rhombohedral Cs5CuSb2 (space group R-3m, no. 166)
functional: PET-OMat-S+D3(BJ) (machine-learned potential)
incompressibility: 14 GPa

monoclinic Ca3Hg2P4 (space group C2/m, no. 12)
functional: GGA-PBEsol
incompressibility: 59 GPa